[r2SCAN meta-GGA] a-InGaZnO₄ at a low density of 4.75 g/cm³, O atom (bonded to 2 In and 1 Zn; 3.49 Å from the defect) at an O vacancy holding two H (charge +2; as one H on metal and a hydroxyl; the missing O was bonded to 2 In and 1 Ga; nearest metals Ga at 1.7 Å, In at 2.0 Å, In at 2.3 Å, In at 3.6 Å and Zn at 4.6 Å) (remark: such values missed their lab check; a learned potential made the glass): ¹⁷O NMR quadrupolar coupling parameter C_Q = 4.70 MHz, quadrupolar asymmetry parameter ηQ = 0.36